Within HSE03, a two-dimensional structure of ordered Sn0.5Ge0.5SSe (No. 10) (2 layers) is found to have an ionization potential of 6.2 eV.